Simulation summary

formula, case, method, remark, result
non-crystalline In–Ga–Zn oxide with [In]:[Ga]:[Zn] = 3:1:2, "Zn atom (bonded to 4 O at 1.91 to 2.15 Å), defect-free, quenched sample 2", r²SCAN, such values missed their lab check; a learned potential made the glass, quadrupole coupling C_Q of ⁶⁷Zn 27.4 MHz; field-gradient asymmetry η 0.84
amorphous In-Ga-Zn oxide (In:Ga:Zn = 1:3:2), "Zn atom (bonded to 4 O; 2.66 Å from the defect) at interstitial H (charge +1; as a hydroxyl; nearest metals Ga at 2.3 Å, Zn at 2.7 Å, In at 2.7 Å, Ga at 2.9 Å and In at 2.9 Å)", LAK on r2SCAN geometries, such values missed their lab check; a learned potential made the glass, quadrupole coupling C_Q of ⁶⁷Zn -20.4 MHz